LaTlSSe (R3m), (11-20) surface, 6.4 Å film by SevenNet-0 (machine-learned potential) -> surface energy σ 0.6 J m⁻²
NaCdSbS3 (C2/c), neutral vacancy on the S sublattice (4-fold site), 24-atom host supercell, chemical potentials taken from the elemental phases by PBEsol -> ΔE_f 1.8 eV
VSnSe4 (C2/m), atomically thin sheet, 2-layer by rVV10 -> energy of cleavage 0.5 J m⁻²
CrAl3 (P63/mmc), (0001) face, 6.8 Å thick film by r2SCAN (remark: doubtful) -> surface energy σ 1.1 J m⁻²
YTiAu6 (Pmm2), neutral vacancy on the Au sublattice (site 2 of 4), 32-atom host supercell, chemical potentials taken from the elemental phases by MACE-MPA-0 (machine-learned potential) -> ΔE_f 1.2 eV
BaAuIn2Ge (Fmm2) by PBEsol -> average volume per atom 25 A^3/atom
In3NPSb (Cm) by PBEsol -> a-axis lattice constant 6.954 Å, unit-cell edge length b 4.036 Å, unit cell dimension c 10.43 Å, ρ 5.797 g/cm^3, avg. NN distance r_NN 2.403 Å, average bond length from P to its 4 closest atoms 2.511 Å
SrSn2Te3 (P-3m1) by PET-OMat-S (machine-learned potential) -> enthalpy of formation -0.8 eV/atom
IrZnGa (P-62m), (10-10) face, 20.5 Å thick film by HSE06 (remark: doubtful: it includes the strain energy of another functional's geometry) -> surface energy σ 1.5 J m⁻²
α-Si3N4, Zn on the Si site (site 1 of 2), substitution level 1/12 by SOGGA -> substitutional energy 6.6 eV
Zr3Zn2O (P4132), (001) face, 7.2 Å thick film by PBEsol -> work function φ 3.5 eV
CaRhN (P4/mmm), C on the N site, substitution level 1/8 by r2SCAN -> electronic DOS in a window of about ±0.4 eV centered on the Fermi energy 0.429 states/eV per atom
Sr2Cu4GaSn3 (P-4m2), neutral Xe interstitial, 30-atom host supercell, chemical potentials taken from the elemental phases by r2SCAN+SOC (remark: doubtful: it includes the strain energy of another functional's geometry) -> ΔE_f 5.2 eV
Sn3Se4 (C2/m), (110) surface, 3.8 Å film by r2SCAN+D3(BJ)-ATM -> electron affinity χ 4.6 eV
Mg2Cu3Zn (P63/mmc) by r2SCAN -> electronic DOS in a window of about ±0.4 eV centered on the Fermi energy 0.330 states/eV per atom
DyAl3 (Pm-3m) by MS-B86bl -> enthalpy of formation -0.4 eV/atom
Au4GeSb3 (Pm-3m), In substituting for Au (next to 6 Sb), 1 in 16 by r2SCAN -> a-axis lattice constant 5.662 Å, avg. dopant–NN distance (6 neighbors) 2.977 Å, volume change per atom 1.506 %
Gd2CuS2Te2O14 (P-1), neutral vacancy on the O sublattice (site 1 of 7), 42-atom host supercell, chemical potentials taken from the elemental phases by PBEsol -> ΔE_f 2.5 eV
Ti3C2Si MAX phase by optB88-vdW -> electronic DOS in a window of about ±0.4 eV centered on the Fermi energy 0.302 states/eV per atom
CuIn2Sb2 (P21/c), (001) surface, 11.2 Å film by rev-vdW-DF2 -> electronic DOS in a window of about ±0.2 eV centered on the Fermi energy 0.379 states/eV per atom
La2Pt3NiSi4 (P-4m2), neutral vacancy on the Pt sublattice (4-fold site), 30-atom host supercell, chemical potentials taken from the elemental phases by HSE06 (remark: doubtful: it includes the strain energy of another functional's geometry) -> ΔE_f 3.0 eV
FePd3Pt (Cm) by PBEsol+DMFT -> highest long-lived on-site d-electron moment in the paramagnetic (PM) phase 2.981 μ_B, instantaneous d-shell moment (maximum over sites) 3.095 μ_B
ordered Sn0.25Ge0.125Si0.625 (P3m1), Ga on the Ge site (site 2 of 2), substitution level 1/6 by r2SCAN -> a-axis lattice constant 4.042 Å, unit cell dimension c 26.94 Å, avg. dopant–NN distance (4 neighbors) 2.449 Å, volume change per atom -0.100 %
ZnBi2O4 (C2/m), (010) face, 8.5 Å thick film by PBEsol+D3(BJ) -> valence band maximum below the vacuum level 5.2 eV